Al3 In1 P2 Sb2 [Cm, no. 8] / DFT-r2SCAN / energy relative to the composition-weighted average of Al$_{2}$PSb and In$_{2}$PSb in their Cm forms: 16.27 meV atom⁻¹
Al1 In1 P1 Sb1 [Cm, no. 8] / DFT-HSE06 / energy relative to the composition-weighted average of Al$_{2}$PSb and In$_{2}$PSb in their Cm forms: -2.530 meV atom⁻¹
AlIn3P2Sb2 [Cm] / DFT-HSE06 / energy relative to the composition-weighted average of Al$_{2}$PSb and In$_{2}$PSb in their Cm forms: 7.856 meV atom⁻¹